DFT results

CaSe$_{4}$Sr$_{3}$ in Cmmm; PBEsol; maximum phonon frequency at Γ (simulation cell): 200.0 1/cm; m$_{h}$* (harmonic average over directions): 0.393 mₑ; VRH shear modulus G: 30.27 GPa; E$_{VRH}$: 74.74 GPa; Hill-averaged Poisson ratio: 0.234; longitudinal wave velocity of the polycrystalline aggregate: 4.410 km/s
As$_{2}$Cd$_{2}$CsK in C2/m; r2SCAN; maximum phonon frequency at Γ (simulation cell): 201.0 1/cm
AlGaN2 in Pmc21; PBEsol; maximum phonon frequency at Γ (simulation cell): 720.6 1/cm; ΔE$_{mix}$ vs. P63mc AlN and P63mc GaN: 3.789 meV atom⁻¹
Sn3SeS2 in C2/m; r2SCAN; maximum phonon frequency at Γ (simulation cell): 197.1 1/cm
Al$_{2}$S$_{3}$ in Cc; r2SCAN; maximum phonon frequency at Γ (simulation cell): 504.0 1/cm
In$_{2}$SeTe in P1; r2SCAN+D3(BJ); maximum phonon frequency at Γ (simulation cell): 208.1 1/cm; ΔE$_{mix}$ vs. C2/m InSe and C2/m InTe: 12.63 meV atom⁻¹
SnPbF2Br2 in Pm; LDA; maximum phonon frequency at Γ (simulation cell): 352.3 1/cm
Cs2SnBr2Cl2I2 in Fmmm; r2SCAN; maximum phonon frequency at Γ (simulation cell): 276.1 1/cm; ΔE$_{mix}$ vs. I4/mmm Cs$_{2}$SnBr$_{4}$I$_{2}$ and I4/mmm Cs$_{2}$SnCl$_{4}$I$_{2}$: 2.793 meV atom⁻¹